DFT results

When RuO4 adsorbed on a full inhibitor layer of pivalic acid (bound by tBuCOOH → C5H9O2* + ½ H2; 3.8 per nm²), less one molecule per cell, on clean Ru(0001) surface (1.57 nm² of surface per supercell) is calculated with optB88-vdW//r2SCAN+rVV10 (remark: not checked against measurements; the inhibitors move aside, over an unknown barrier), the E_ads of the molecule (negative = bound) is -4.13 eV.
We ran collision theory for hard spheres 5 Å across on the gas-phase ligand exchange InF3 + SiH3N(CH3)2 → In(N(CH3)2)F2 + SiH3F (remark: not checked against measurements; no saddle was found, and the real rate may be far lower; one step's saddle wasn't found in DFT) and found that its upper-bound log₁₀[k∞(100 °C)/(cm³ molec⁻¹ s⁻¹)] is -9.5, its upper-bound log₁₀[k∞(200 °C)/(cm³ molec⁻¹ s⁻¹)] is -9.5, its upper-bound log₁₀[k∞(300 °C)/(cm³ molec⁻¹ s⁻¹)] is -9.4 and its upper-bound log₁₀[k∞(400 °C)/(cm³ molec⁻¹ s⁻¹)] is -9.4.